Calculated properties

1. wurtzite magnesium oxide in P6₃mc, No. 186: PBE+D4 computed largest Eg near the Fermi energy 3.381 eV, computed gap between the highest occupied and lowest unoccupied levels 3.381 eV; vs measured: MgO (Fm-3m): band gap = 7.6 eV
2. ZrTiSi4 in F222, (110) surface, 8.6 Å film: DFT (PBE) surface energy 1.98 J m⁻²
3. Li4Zn3CdAs4 in P-43m: DFT (PBE) B0 53 GPa
4. WMoS₂Te₂ in P6̄m2, No. 187, bismuth-for-tungsten substitution, 1/4 substitution: rev-vdW-DF2 a-axis length 3.456 Å, lattice constant c 13.03 Å, mean dopant-site bond length (CN = 6) 2.706 Å, volume change per atom 5.100 %
5. Li₁₅Si₄ in I4̄3d, No. 220, neutral silicon interstitial, supercell of 38 atoms: DFT (PBEsol) DOS within ~0.4 eV of EF 0.160 states/eV per atom
6. delta-tungsten mononitride in P6̄m2, No. 187, neutral missing nitrogen atom, 36-atom supercell, W-rich conditions: r²SCAN+SOC (remark: doubtful: it includes the strain energy of another functional's geometry) energy of formation -0.48 eV
7. portlandite (CaH₂O₂), 2D sheet, 3-layer slab: PBEsol+D3(BJ) ionization potential (IP) 4.73 eV
8. Zr₃TiN₂ in Amm2, No. 38: PET-MAD-S 1.6 (machine-learned potential) formation energy per atom -1.41 eV per atom